Simulation summary

L12 Pd₃Sn, V(Pd)× defect, 32-atom cell, Sn-rich | PET-OMat-S (machine-learned potential) | defect formation energy 0.56 eV
Nb₄C₂PS [P-6m2], S(P)× defect, under +2.4% of biaxial strain in the (0001) plane, 32-atom cell, from the pure elements | DFT-LDA (remark: doubtful: it includes the strain energy of another functional's geometry) | defect formation energy -0.61 eV
ScSbSeTe₂ [R3m], Sb(Te)× defect (next to 3 Sb), under -1% of biaxial strain in the (0001) plane (on the ordered crystal's own axes), 35-atom cell, from the pure elements | DFT (PBE) (remark: doubtful: it includes the strain energy of another functional's geometry) | defect formation energy 0.06 eV
Ga₂AlP₃ [P3m1], P(Al)× defect (site 2 of 2), 36-atom cell, from the pure elements | MACE-MPA-0 (machine-learned potential) | defect formation energy 2.52 eV
MgCdZn₂O₄ [Pm], Oᵢ× defect, 32-atom cell, from the pure elements | DFT (PBEsol) | defect formation energy 1.22 eV
tetragonal YOCl [P4/nmm], Hᵢ× defect, 24-atom cell, from the pure elements | DFT (PBE) | defect formation energy 3.79 eV
Sn₅Si₇ [P1], V(Si)× defect (site 1 of 7), 24-atom cell, Sn-rich | DFT (PBEsol) (remark: doubtful) | defect formation energy 0.68 eV
Mg₂Ga₃AlO₈ [Cm], V(O)× defect (site 6 of 6), 28-atom cell, from the pure elements | DFT (PBE) | defect formation energy 4.49 eV